Simulation summary

1. ordered Hf0.5Zr0.5O2 (space group Pc), Sr_{Hf}–W_{Hf} center, chemically ordered alloy, most stable configuration at every charge state: r²SCAN (remark: its two charges lie on unlike sites or axes; not checked against measurements) transition level above valence band (-1/-2) 3.22 eV, pressure coefficient of the transition level's height above the valence band (-1/-2) 15 meV/GPa, pressure coefficient of the transition level's depth below the conduction band (-1/-2) -1 meV/GPa
2. NbSi2 (space group P6222), Os migration by the vacancy mechanism, on Nb's site, paired with a vacancy of Nb, rich limits set by the pure elements or spontaneous vacancies, ignoring other compounds: r²SCAN (remark: this method missed its lab check; an upper bound; diffusion in real samples may be far faster) activation energy of diffusion with equilibrium vacancies (Nb-rich) 8.78 eV, activation energy of diffusion with equilibrium vacancies (Si-rich) 7.18 eV
3. V_O+H+F near the interface of amorphous HfO2 on amorphous SiO2, in the amorphous HfO2, 1.2 Å away from interface 1: HISS (remark: one site in one model; the same calculation in HSE06 missed its lab check) transition level above valence band of amorphous HfO2 (+2/0) 3.86 eV
4. clean α-quartz SiO2(0001) with its dangling bonds closed by Si-O-Si linkages, reaction AlMe3 → AlMe2* + Me* (dissociative adsorption), in-plane supercell area of 1.44 nm²: RPBE//r²SCAN+rVV10 (remark: r2SCAN+rVV10 missed its lab check on barriers; another bond may react more easily; may be largely strain) reverse barrier 0.01 eV
5. CO2/m-HfO2(001) (clean surface), intact molecule, surface coverage 0.95 nm^-2: r²SCAN+rVV10 (remark: the surface is metastable, as it has a lower form) adsorption energy (negative if bound) -2.30 eV
6. alpha-aluminium oxide, C_{Al}–La_{Al} center, charge state 0, C1 symmetry: PBEsol at r²SCAN's lattice mean distance from C to 2 O neighbours (for the defect's C) 1.339 Å
7. tetragonal SrTiO3 (space group I4/mcm), vanadium (V, which isn't a vacancy) on Ti's site, charge 0, spin 1/2, about C1 symmetry, nucleus: O with 1 Ti at 1.89 Å, 1 V at 2.02 Å and 2 Sr at 2.69 to 2.70 Å, 2.02 Å from the atom with the most spin: HSE (remark: some of the distortion may be the host's own) principal ¹⁷O hyperfine value (smallest in size) 0.82 MHz, principal ¹⁷O hyperfine value (middle in size) 2.09 MHz, principal ¹⁷O hyperfine value (largest in size) 2.13 MHz, core-polarization part of the isotropic ¹⁷O hyperfine coupling -1.71 MHz
8. thermal ALD of CoSi2 on Co/Si-terminated CoSi2(110) using Co(CO)3(NO) and then SiH3CH3, doses: 10 Pa for 2 s then 100 Pa for 10 s, with 5 s purges: a mean-field microkinetic model on optB88-vdW//rev-vdW-DF2 (worse than guessing on published processes) (remark: this model missed its lab check; the model has no sink for the precursor's carbon, so any that stays limits growth; saturation is unsure, as dense layers rebuild the surface; self-limited growth, with solid C favoured; not yet steady) net Co growth per cycle (300 °C) 0.28 atoms/nm², net Si growth per cycle (300 °C) 0.55 atoms/nm²